Computed values

Crystal & Symmetry & System & Theory & Remark & Result \\
\hline
BaNbSb2 & R-3m & - & PET-OMAD-S (machine-learned potential) & - & stiffness matrix element C44 50.49 GPa; Poisson's ratio ν$_{H}$ in the Hill approximation 0.331; speed of sound (longitudinal, polycrystalline) 3.620 km s⁻¹; transverse acoustic velocity v$_{T}$ in polycrystalline form 1.820 km s⁻¹; Debye temperature derived from elastic moduli 198.2 K \\
YAg$_{2}$Al$_{2}$ & I4/mmm & - & PET-MAD-S 1.6 (machine-learned potential) & - & stiffness matrix element C44 45.35 GPa; Poisson's ratio ν$_{H}$ in the Hill approximation 0.386 \\
Cu$_{2}$Al & I4/mmm & in the Ni$_{2}$Al lattice & DFT (PBEsol) & - & stiffness matrix element C44 154.2 GPa \\
TaRh$_{2}$Al$_{5}$ & I4/mmm & - & PET-OMat-S (machine-learned potential) & - & stiffness matrix element C44 90.59 GPa; Poisson's ratio ν$_{H}$ in the Hill approximation 0.267; speed of sound (longitudinal, polycrystalline) 5.851 km s⁻¹; transverse acoustic velocity v$_{T}$ in polycrystalline form 3.298 km s⁻¹; Debye temperature derived from elastic moduli 442.9 K \\
Sr2RhZnN & P4/mmm & - & MACE-MPA-0 (machine-learned potential) & - & stiffness matrix element C44 21.56 GPa; Poisson's ratio ν$_{H}$ in the Hill approximation 0.274; speed of sound (longitudinal, polycrystalline) 3.946 km s⁻¹; transverse acoustic velocity v$_{T}$ in polycrystalline form 2.203 km s⁻¹; Debye temperature derived from elastic moduli 256.8 K \\
Ni$_{5}$Cu & P-6m2 & - & EAM (force field) & - & stiffness matrix element C44 53.46 GPa; Poisson's ratio ν$_{H}$ in the Hill approximation 0.291; speed of sound (longitudinal, polycrystalline) 5.239 km s⁻¹; transverse acoustic velocity v$_{T}$ in polycrystalline form 2.845 km s⁻¹; Debye temperature derived from elastic moduli 422.9 K \\
SrNa2S2 & P-3m1 & - & PET-OMAD-S (machine-learned potential) & - & stiffness matrix element C44 25.52 GPa; Poisson's ratio ν$_{H}$ in the Hill approximation 0.255; speed of sound (longitudinal, polycrystalline) 4.975 km s⁻¹; transverse acoustic velocity v$_{T}$ in polycrystalline form 2.852 km s⁻¹; Debye temperature derived from elastic moduli 326.2 K \\
WAs & P4/nmm & in the WSi lattice & DFT (PBEsol) & doubtful: differences from other cells or methods may come from unequal k-meshes, smearings or other settings & stiffness matrix element C44 146.6 GPa \\
CdHg$_{3}$Zn$_{3}$Se$_{7}$ & R3m & - & PET-MAD-S 1.6 (machine-learned potential) & - & stiffness matrix element C44 16.44 GPa; Poisson's ratio ν$_{H}$ in the Hill approximation 0.340; speed of sound (longitudinal, polycrystalline) 3.412 km s⁻¹; transverse acoustic velocity v$_{T}$ in polycrystalline form 1.679 km s⁻¹; Debye temperature derived from elastic moduli 188.3 K \\
TiPtSi & P-62m & - & SevenNet-l3i5 (machine-learned potential) & - & stiffness matrix element C44 77.67 GPa; Poisson's ratio ν$_{H}$ in the Hill approximation 0.342; speed of sound (longitudinal, polycrystalline) 5.185 km s⁻¹; transverse acoustic velocity v$_{T}$ in polycrystalline form 2.543 km s⁻¹; Debye temperature derived from elastic moduli 344.9 K \\
Pd$_{8}$Ag & I4/mmm & - & SevenNet-l3i5 (machine-learned potential) & - & stiffness matrix element C44 71.42 GPa; Poisson's ratio ν$_{H}$ in the Hill approximation 0.365; speed of sound (longitudinal, polycrystalline) 4.433 km s⁻¹; transverse acoustic velocity v$_{T}$ in polycrystalline form 2.043 km s⁻¹; Debye temperature derived from elastic moduli 273.4 K \\
SrOs2O6 & P63/mcm & - & N12 & - & stiffness matrix element C44 27.26 GPa; Poisson's ratio ν$_{H}$ in the Hill approximation 0.349; speed of sound (longitudinal, polycrystalline) 4.458 km s⁻¹; transverse acoustic velocity v$_{T}$ in polycrystalline form 2.149 km s⁻¹; Debye temperature derived from elastic moduli 299.4 K \\
Li$_{2}$RaSiSe$_{4}$ & I-42m & - & PET-MAD-S 1.6 (machine-learned potential) & - & stiffness matrix element C44 16.66 GPa; Poisson's ratio ν$_{H}$ in the Hill approximation 0.326; speed of sound (longitudinal, polycrystalline) 3.726 km s⁻¹; transverse acoustic velocity v$_{T}$ in polycrystalline form 1.893 km s⁻¹; Debye temperature derived from elastic moduli 211.2 K \\
Y2PdMn3Ga4 & P-4m2 & - & PET-OMat-S (machine-learned potential) & doubtful: it relaxed to a cell whose proportions differ from the given one's by over 8% & stiffness matrix element C44 36.81 GPa; Poisson's ratio ν$_{H}$ in the Hill approximation 0.311; speed of sound (longitudinal, polycrystalline) 3.726 km s⁻¹; transverse acoustic velocity v$_{T}$ in polycrystalline form 1.950 km s⁻¹; Debye temperature derived from elastic moduli 246.5 K \\
Co$_{2}$PtPd & P4/nmm & - & PET-OMat-S (machine-learned potential) & - & stiffness matrix element C44 110.3 GPa; Poisson's ratio ν$_{H}$ in the Hill approximation 0.274; speed of sound (longitudinal, polycrystalline) 4.691 km s⁻¹; transverse acoustic velocity v$_{T}$ in polycrystalline form 2.617 km s⁻¹; Debye temperature derived from elastic moduli 366.0 K \\
Ag4Ru5 & I4/mmm & - & MACE-MPA-0 (machine-learned potential) & - & stiffness matrix element C44 59.15 GPa; Poisson's ratio ν$_{H}$ in the Hill approximation 0.290; speed of sound (longitudinal, polycrystalline) 4.776 km s⁻¹; transverse acoustic velocity v$_{T}$ in polycrystalline form 2.597 km s⁻¹; Debye temperature derived from elastic moduli 344.6 K \\